Computed values

Compound; Symmetry; Theory; Result
Cs2SnSb2; Ibam; r²SCAN+rVV10; "field gradient Vzz (Cs) 6.92 ×10²¹ V/m²; field gradient's asymmetry (Cs) 0.48; quadrupole coupling size (Cs) 0.574 MHz; highest NQR line (Cs) 0.120 MHz; field gradient Vzz (Sn) 0.53 ×10²¹ V/m²; field gradient's asymmetry (Sn) 0.09"
Mg2ScSe3; C2/m; HSE06; calculated band gap 0.5 eV
AgAuBr2F3; P-1; r2SCAN; "nearest neighbours (Au–F) 1.94 Å; nearest neighbours (Ag–F) 2.10 Å; nearest neighbours (Au–Br) 2.44 Å"
CaB2C2; I4/mcm; r2SCAN; "bulk over shear modulus 1.39; longitudinal sound speed 10.2 km/s; transverse sound speed 6.17 km/s; mean sound speed 6.82 km/s; Debye temperature 926 K; minimum lattice thermal conductivity 2.6 W/(m K)"
AsTeS3; P21/c; r²SCAN+rVV10 shifted to the HSE06 gap; "refractive index at long wavelengths 3.60; electronic permittivity 12.9; refractive index at 589 nm 4.00; birefringence at long wavelengths 0.605; birefringence at 589 nm 2.232; onset of direct absorption at 1 per μm 0.48 eV"
YPtP; P-6m2; r2SCAN; "shear modulus 53.6 GPa; Young's modulus 142 GPa; Poisson ratio 0.33; density 9.16 g/cm³; hydrostatic bulk modulus 130 GPa; universal anisotropy index 0.29"
K2CdGeBr6; R3; r²SCAN+rVV10; "energy above hull 45 meV/atom; cohesive energy 2.87 eV/atom; density 3.94 g/cm³"
Tl3P11; Cm; r²SCAN+SOC; r2SCAN gap with the coupling 0.49 eV
trirutile Ta2VO6; -; r²SCAN+U; "bulk over shear modulus 2.22; longitudinal sound speed 6.39 km/s; transverse sound speed 3.39 km/s; mean sound speed 3.79 km/s; Debye temperature 498 K; minimum lattice thermal conductivity 1.4 W/(m K)"
LiGdUF8; I-4; r²SCAN+U; "nearest neighbours (Li–F) 1.91 Å; nearest neighbours (Gd–F) 2.25 Å; nearest neighbours (U–F) 2.28 Å"
Mg2Pt9Sn; P4/mmm; r2SCAN; "reflectance (450 nm) 63 %; reflectance (550 nm) 66 %; reflectance (633 nm) 61 %; reflectance (650 nm) 61 %"
Sr3Cu3(PO4)4; P21/c; r2SCAN; magnetisation 0.034 T
C2H3CdCl2N3S; P21/c; r²SCAN+rVV10; "elastic constant (C11) 18.2 GPa; elastic constant (C12) 16.1 GPa; elastic constant (C13) 15.7 GPa; elastic constant (C22) 58.9 GPa; elastic constant (C23) 17.5 GPa; elastic constant (C33) 30.4 GPa"
Sc2(SO3)3; P63/m; r2SCAN; "elastic constant (C11) 18.9 GPa; elastic constant (C12) 10.0 GPa; elastic constant (C13) 8.2 GPa; elastic constant (C33) 104 GPa; elastic constant (C44) 21.2 GPa"
Sr2AgAu2; Immm; r2SCAN; states at the Fermi level 0.44 per eV per atom
NaBe4SbO7; P63mc; r2SCAN; "quadrupole coupling size (Sb) 3.74 MHz; highest NQR line (Sb) 1.12 MHz"
K5AuAs2; P63/mmc; r²SCAN+rVV10; "electrons per atom (filled shells, As 4p) 4.6; band centre from the valence band top (filled shells, As 4p) -1.02 eV"
Rb4NpI7; C2/m; r²SCAN+U; band centre from the valence band top (filled shells, I 5p) -1.30 eV
CaPb2UO6; P21/c; r2SCAN; "electrons per atom (filled shells, U 5f) 2.5; band centre from the valence band top (filled shells, U 5f) -1.98 eV; electrons per atom (filled shells, O 2p) 4.8; band centre from the valence band top (filled shells, O 2p) -2.20 eV"
La2CrRh3As4; P-4m2; r2SCAN; bulk modulus 123 GPa
ordered Cd0.5Zn0.5S; Pna21; r2SCAN; "mean Bader basin volume (Cd) 20.1 Å³; mean Bader basin volume (Zn) 13.3 Å³; mean Bader basin volume (S) 27.9 Å³"
BaSr2S3; P-3m1; r²SCAN+rVV10; bulk modulus 51 GPa
ZrNi2; Cmcm; r2SCAN; "shear modulus 50.9 GPa; Young's modulus 139 GPa; Poisson ratio 0.37; density 8.16 g/cm³; hydrostatic bulk modulus 175 GPa; universal anisotropy index 2.3"
La2Ag4Ga3Sn; P-4m2; r2SCAN; "mean Bader charge (La) 1.57 e; mean Bader charge (Ag) -0.67 e; mean Bader charge (Ga) -0.13 e; mean Bader charge (Sn) -0.07 e"
Gd3MnGaS7; P63; r²SCAN shifted to the HSE06 gap; "refractive index at 589 nm (across c) 2.65; refractive index at 589 nm (along c) 2.71"
NpZn3P3; P63/mmc; r2SCAN; "reflectance (450 nm) 40 %; reflectance (550 nm) 36 %; reflectance (633 nm) 32 %; reflectance (650 nm) 32 %"
C7H3NO4Zn; Pna21; HSE06; "calculated least direct gap 4.64 eV; calculated band gap with spin-orbit coupling 4.64 eV"
TiPd3Au; P-1; r2SCAN; resistivity times mean free path along worst axis 27.4 ×10⁻¹⁶ Ω m²
La3Te2S; P-3m1; r²SCAN+rVV10; "unscreened plasma energy of free electrons 3.75 eV; least unscreened plasma energy over polarisations 3.61 eV; lowest plasmon 10.89 eV; plasmonic quality −ε1/ε2 at 633 nm 0.05; sunlight absorbed by an opaque piece 51 %; daylight through a 10 nm film 73 %"
Li2Fe(AsO4)(CO3); P21/m; r²SCAN+U shifted to the HSE06 gap; "refractive index at long wavelengths 1.73; electronic permittivity 2.99; refractive index at 589 nm 1.77; birefringence at long wavelengths 0.112; birefringence at 589 nm 0.124; Abbe number 27"
Ba2RhPtGe; P4/nmm; r2SCAN; "electrons per atom (filled shells, Ba 5p) 6.0; band centre from the Fermi level (filled shells, Ba 5p) -13.80 eV; electrons per atom (filled shells, Rh 4d) 8.4; band centre from the Fermi level (filled shells, Rh 4d) -2.89 eV; electrons per atom (filled shells, Pt 5d) 9.5; band centre from the Fermi level (filled shells, Pt 5d) -2.70 eV"
Sr2MnFeO6; Fm-3m; HSE06; calculated gap of one spin 2.35 eV